Computed values

compound & space group & functional & incompressibility [GPa] \\
\hline
tetragonal Rb2NiH4 & I4/mmm & DFT (PBEsol) & 15 \\
SrMnSi & P4/nmm & DFT (PBEsol) & 34 \\
cubic Ta3VMn4Co8 & Pm-3m & DFT (PBEsol) & 218 \\
orthorhombic LaZnSi & Cmcm & DFT (r2SCAN) & 81 \\
tetragonal ZnSnBi2 & I-42d & DFT (PBEsol) & 40 \\
trigonal Ti3Mo2Si3C8 & P3m1 & PET-OMAD-S (machine-learned potential) & 189 \\
BaZn2AsSb & P4/nmm & PET-OMAD-S (machine-learned potential) & 54 \\
Sn2Ge5C & Pm & PET-OMat-S (machine-learned potential) & 59 \\